First-principles data

compound	system	theory	remark	result
ZnTe (space group F-43m) doped with Cl to 1.1×10²¹ cm⁻³ (6.25% substitution of Te)	ordered neutral dopants, r2SCAN+rVV10 lattice parameters of the pristine host, spin-orbit coupling neglected	r²SCAN	the same calculation in HSE06 missed its lab check; the sampled k-points may miss some valleys	upward shift of the absorption onset energy (pristine host, same electron density, uniform neutralising background) 0.759 eV; conductivity effective mass of the undoped host with an equal electron concentration in jellium 0.282 m_0; bare free-carrier plasmon energy of the impurity-free host with the same number of added electrons in jellium 2.33 eV
R3m-structured InGaZnO₄ with 7.7×10²⁰ Sn atoms per cubic centimeter in place of 6.25% of its Zn atoms	host crystal with unmixed Ga and Zn layers at its undoped r2SCAN lattice constants, regularly spaced neutral dopants, without spin-orbit effects	LAK on r2SCAN geometries	the same calculation in HSE06 missed its lab check	ΔEBM (pristine host, rigid-band model, equal electron density) 1.409 eV; m*e,opt of the undoped host in the RBA at matched carrier density 0.497 m_0; bare plasma frequency ωp of the pristine host under rigid-band n-type doping to the same carrier density 2.06 eV
H_O-doped MgZnO₂ (Pmc2_1, 1.56% of O sites, 6.6×10^20 cm^-3)	ordered alloy, periodic array of neutral dopants, site beside 2 Mg and 2 Zn, at the undoped r2SCAN lattice, site symmetry m, no spin-orbit coupling	LAK on r2SCAN geometries	the same calculation in HSE06 missed its lab check; another form is close in energy, and other methods may prefer it	ΔEBM (pristine host, rigid-band model, equal electron density) 0.746 eV; m*e,opt of the undoped host in the RBA at matched carrier density 0.441 m_0; bare plasma frequency ωp of the pristine host under rigid-band n-type doping to the same carrier density 1.44 eV
N-substituted CdTe (F-43m, 3.12% N occupancy on the Te site, 4.5×10²⁰ cm⁻³)	ordered neutral dopants, r2SCAN+rVV10 lattice parameters of the pristine host, spin-orbit coupling neglected	r²SCAN	the same calculation in HSE06 missed its lab check	blue shift of the absorption edge 0.012 eV; optical effective mass of holes m*_opt 0.655 m_0; unscreened Drude plasma energy 0.975 eV
MgZnO2 (Pmc21) with Al on 6.25% of the Zn sites (1.3×10²¹ cm⁻³)	ordered alloy, periodic array of neutral dopants, at the undoped r2SCAN lattice, no spin-orbit coupling	LAK on r2SCAN geometries	the same calculation in HSE06 missed its lab check	ΔEBM (pristine host, rigid-band model, equal electron density) 1.094 eV; m*e,opt of the undoped host in the RBA at matched carrier density 0.505 m_0; bare plasma frequency ωp of the pristine host under rigid-band n-type doping to the same carrier density 1.90 eV
Zr-substituted InAs (F-43m, 3.12% Zr occupancy on the In site, 5.6×10²⁰ cm⁻³)	periodic array of neutral dopants, at the undoped r2SCAN+rVV10 lattice, site symmetry 222, no spin-orbit coupling	TASK on r2SCAN geometries	the same calculation in HSE06 missed its lab check; another form is close in energy, and other methods may prefer it; dopant states pin the Fermi level, so the carrier count is an estimate	ΔEBM (pristine host, rigid-band model, equal electron density) 0.509 eV; m*e,opt of the undoped host in the RBA at matched carrier density 0.105 m_0; bare plasma frequency ωp of the pristine host under rigid-band n-type doping to the same carrier density 0.605 eV
Ge (Fd-3m) with Mg on 3.12% of the Ge sites (1.4×10²¹ cm⁻³)	periodic array of neutral dopants, at the undoped r2SCAN lattice, no spin-orbit coupling, conduction band edge taken at L	TASK on r2SCAN geometries	the same calculation in HSE06 missed its lab check	Burstein–Moss shift ΔEBM (undoped host, rigid bands, same hole concentration) 1.384 eV; optical effective mass of the undoped host at the same hole concentration in the rigid-band approximation 0.341 m_0; unscreened intraband plasma energy ħω_p of the dopant-free host with the Fermi level rigidly shifted to the same hole density 3.32 eV
MgZnO₂ (Pmc21) with 6.25% of the Mg sites occupied by Hf (1.3×10²¹ cm⁻³)	non-SOC calculation, ordered alloy host at its undoped r2SCAN lattice constants, periodic neutral impurity array	TASK on r2SCAN geometries	the same calculation in HSE06 missed its lab check	ΔEBM (pristine host, rigid-band model, equal electron density) 1.508 eV; m*e,opt of the undoped host in the RBA at matched carrier density 0.599 m_0; bare plasma frequency ωp of the pristine host under rigid-band n-type doping to the same carrier density 2.47 eV
R3m-structured InGaZnO₄ with 7.7×10²⁰ W atoms per cubic centimeter in place of 6.25% of its Zn atoms	Ga–Zn layer-segregated crystal, periodically repeated neutral dopant, fixed undoped r2SCAN cell, 3m-symmetric site, no spin–orbit coupling	r²SCAN	the same calculation in HSE06 missed its lab check	ΔEBM (pristine host, rigid-band model, equal electron density) 1.439 eV; m*e,opt of the undoped host in the RBA at matched carrier density 0.498 m_0; bare plasma frequency ωp of the pristine host under rigid-band n-type doping to the same carrier density 2.06 eV
I-substituted ZnTe (F-43m, 1.56% I occupancy on the Te site, 2.8×10²⁰ cm⁻³)	ordered neutral dopants, r2SCAN+rVV10 lattice parameters of the pristine host, spin-orbit coupling neglected	LAK on r2SCAN geometries	the same calculation in HSE06 missed its lab check; the sampled k-points may miss some valleys	upward shift of the absorption onset energy (pristine host, same electron density, uniform neutralising background) 0.432 eV; conductivity effective mass of the undoped host with an equal electron concentration in jellium 0.234 m_0; bare free-carrier plasmon energy of the impurity-free host with the same number of added electrons in jellium 1.28 eV
rutile GeO2 (P42/mnm) with Sb on 2.08% of the Ge sites (7.5×10²⁰ cm⁻³)	periodic array of neutral dopants, at the undoped r2SCAN lattice, no spin-orbit coupling	TASK on r2SCAN geometries	the same calculation in HSE06 missed its lab check	ΔEBM (pristine host, rigid-band model, equal electron density) 0.992 eV; m*e,opt of the undoped host in the RBA at matched carrier density 0.427 m_0; bare plasma frequency ωp of the pristine host under rigid-band n-type doping to the same carrier density 1.55 eV
rutile GeO₂ (P42/mnm) with a 2.08% F fraction on the O sublattice (1.5×10²¹ cm⁻³)	periodically doped with neutral impurities, r2SCAN cell parameters from before doping, excluding SOC	r²SCAN	the same calculation in HSE06 missed its lab check	ΔEBM (pristine host, rigid-band model, equal electron density) 1.523 eV; m*e,opt of the undoped host in the RBA at matched carrier density 0.492 m_0; bare plasma frequency ωp of the pristine host under rigid-band n-type doping to the same carrier density 2.05 eV
wurtzite CdS (P63mc) with I on 1.39% of the S sites (2.8×10²⁰ cm⁻³)	periodic array of neutral dopants, at the undoped r2SCAN+rVV10 lattice, no spin-orbit coupling	LAK on r2SCAN geometries	the same calculation in HSE06 missed its lab check	ΔEBM (pristine host, rigid-band model, equal electron density) 0.715 eV; m*e,opt of the undoped host in the RBA at matched carrier density 0.317 m_0; bare plasma frequency ωp of the pristine host under rigid-band n-type doping to the same carrier density 1.10 eV
Zn₂SnO₄ (P₄₁₂₂) with 3.12% Cl substitution for O (1.5×10²¹ cm⁻³)	ordered neutral dopants, site coordinated by 3 Zn + 1 Sn, undoped-host r2SCAN lattice, point symmetry 1, no SOC	LAK on r2SCAN geometries	the same calculation in HSE06 missed its lab check	ΔEBM (pristine host, rigid-band model, equal electron density) 1.357 eV; m*e,opt of the undoped host in the RBA at matched carrier density 0.466 m_0; bare plasma frequency ωp of the pristine host under rigid-band n-type doping to the same carrier density 2.14 eV
Se-doped In₂O₃ (Ia-3, 9.5×10²⁰ cm⁻³, 3.12% of In sites substituted)	ordered array of neutral impurities, 6 nearest-neighbor O, pure host's r2SCAN lattice, local symmetry 1, spin-orbit coupling neglected	TASK on r2SCAN geometries	the same calculation in HSE06 missed its lab check; another form is close in energy, and other methods may prefer it	ΔEBM (pristine host, rigid-band model, equal electron density) 1.128 eV; m*e,opt of the undoped host in the RBA at matched carrier density 0.397 m_0; bare plasma frequency ωp of the pristine host under rigid-band n-type doping to the same carrier density 1.82 eV
wurtzite CdSe (P63mc) with Ga on 6.25% of the Cd sites (1.1×10²¹ cm⁻³)	periodic array of neutral dopants, at the undoped r2SCAN+rVV10 lattice, no spin-orbit coupling	r²SCAN	the same calculation in HSE06 missed its lab check	ΔEBM (pristine host, rigid-band model, equal electron density) 1.556 eV; m*e,opt of the undoped host in the RBA at matched carrier density 0.470 m_0; bare plasma frequency ωp of the pristine host under rigid-band n-type doping to the same carrier density 1.80 eV
Sn-substituted InSb (F-43m, 6.25% Sn occupancy on the In site, 9.0×10²⁰ cm⁻³)	ordered neutral dopants, r2SCAN+rVV10 lattice parameters of the pristine host, spin-orbit coupling neglected	TASK on r2SCAN geometries	the same calculation in HSE06 missed its lab check; the sampled k-points may miss some valleys	upward shift of the absorption onset energy (pristine host, same electron density, uniform neutralising background) 1.194 eV; conductivity effective mass of the undoped host with an equal electron concentration in jellium 0.213 m_0; bare free-carrier plasmon energy of the impurity-free host with the same number of added electrons in jellium 2.41 eV
MgZnO₂ (Pmc21) with 12.5% of the Mg sites occupied by Si (2.6×10²¹ cm⁻³)	non-SOC calculation, ordered alloy host at its undoped r2SCAN lattice constants, periodic neutral impurity array	HSE06 on r2SCAN geometries	this method missed its lab check	ΔEBM (pristine host, rigid-band model, equal electron density) 2.271 eV; m*e,opt of the undoped host in the RBA at matched carrier density 0.707 m_0; bare plasma frequency ωp of the pristine host under rigid-band n-type doping to the same carrier density 3.21 eV
InGaZnO4 (R3m) with I on 2.78% of the O sites (1.4×10²¹ cm⁻³)	crystal with Ga and Zn in separate layers, periodic array of neutral dopants, site beside 1 Ga and 3 Zn, at the undoped r2SCAN lattice, no spin-orbit coupling	HSE06 on r2SCAN geometries	this method missed its lab check	ΔEBM (pristine host, rigid-band model, equal electron density) 1.341 eV; m*e,opt of the undoped host in the RBA at matched carrier density 0.455 m_0; bare plasma frequency ωp of the pristine host under rigid-band n-type doping to the same carrier density 2.03 eV
Sn-substituted GaSb (F-43m, 3.12% Sn occupancy on the Sb site, 5.5×10²⁰ cm⁻³)	ordered neutral dopants, r2SCAN+rVV10 lattice parameters of the pristine host, spin-orbit coupling neglected	LAK on r2SCAN geometries	the same calculation in HSE06 missed its lab check	Burstein–Moss shift ΔEBM (undoped host, rigid bands, same hole concentration) 0.471 eV; optical effective mass of the undoped host at the same hole concentration in the rigid-band approximation 0.325 m_0; unscreened intraband plasma energy ħω_p of the dopant-free host with the Fermi level rigidly shifted to the same hole density 1.53 eV
hexagonal wurtzite-phase CdS, space group P6₃mc (No. 186), with Br on 6.25% of the S sites (1.2×10^21 cm^-3)	ordered neutral dopants, r2SCAN+rVV10 lattice parameters of the pristine host, spin-orbit coupling neglected	HSE06 on r2SCAN geometries	this method missed its lab check	ΔEBM (pristine host, rigid-band model, equal electron density) 1.634 eV; m*e,opt of the undoped host in the RBA at matched carrier density 0.481 m_0; bare plasma frequency ωp of the pristine host under rigid-band n-type doping to the same carrier density 1.89 eV
rutile GeO₂ (P42/mnm) with a 3.12% F fraction on the O sublattice (2.2×10²¹ cm⁻³)	periodically doped with neutral impurities, r2SCAN cell parameters from before doping, excluding SOC	TASK on r2SCAN geometries	the same calculation in HSE06 missed its lab check	ΔEBM (pristine host, rigid-band model, equal electron density) 1.802 eV; m*e,opt of the undoped host in the RBA at matched carrier density 0.562 m_0; bare plasma frequency ωp of the pristine host under rigid-band n-type doping to the same carrier density 2.34 eV
Cd-substituted GaSb (F-43m, 3.12% Cd occupancy on the Ga site, 5.5×10²⁰ cm⁻³)	ordered neutral dopants, r2SCAN+rVV10 lattice parameters of the pristine host, spin-orbit coupling neglected	LAK on r2SCAN geometries	the same calculation in HSE06 missed its lab check	Burstein–Moss shift ΔEBM (undoped host, rigid bands, same hole concentration) 0.471 eV; optical effective mass of the undoped host at the same hole concentration in the rigid-band approximation 0.325 m_0; unscreened intraband plasma energy ħω_p of the dopant-free host with the Fermi level rigidly shifted to the same hole density 1.53 eV
ZnSe (space group F-43m) doped with N to 1.4×10²¹ cm⁻³ (6.25% substitution of Se)	periodically doped with neutral impurities, r2SCAN cell parameters from before doping, excluding SOC	TASK on r2SCAN geometries	the same calculation in HSE06 missed its lab check	blue shift of the absorption edge 0.094 eV; optical effective mass of holes m*_opt 0.772 m_0; unscreened Drude plasma energy 1.57 eV
GaSb (space group F-43m) doped with Si to 1.1×10²¹ cm⁻³ (6.25% substitution of Ga)	ordered neutral dopants, r2SCAN+rVV10 lattice parameters of the pristine host, spin-orbit coupling neglected	TASK on r2SCAN geometries	the same calculation in HSE06 missed its lab check	ΔEBM (pristine host, rigid-band model, equal electron density) 0.775 eV; m*e,opt of the undoped host in the RBA at matched carrier density 0.204 m_0; bare plasma frequency ωp of the pristine host under rigid-band n-type doping to the same carrier density 2.73 eV